{"formula": "ordered MgS0.25Se0.25Te0.5", "sg": "#156", "xc": "PET-OMAD-S (machine-learned potential)", "formation energy [eV per atom]": -1.04}